{"formula": "YbHg", "sg": "Pm-3m", "case": "(110) facet, slab thickness = 15.6 Å", "xc": "PBEsol", "work function Φ [eV]": 3.4}
{"formula": "Cd2Ge2PAs3", "sg": "C2", "xc": "r2SCAN", "average distance d_avg from Ge to the 4 nearest atoms [Å]": 2.419}
{"formula": "Cs3SO4F", "sg": "P-43m", "case": "neutral H interstitial defect, supercell of 36 atoms", "xc": "optPBE-vdW", "remark": "doubtful: differences from other cells or methods may come from unequal k-meshes, smearings or other settings", "maximum local spin moment [μ_B]": 0.362}
{"formula": "BaPdGeSi2", "sg": "I4mm", "xc": "HSE06", "density of states within about 0.4 eV of the Fermi energy [states/eV per atom]": 0.305}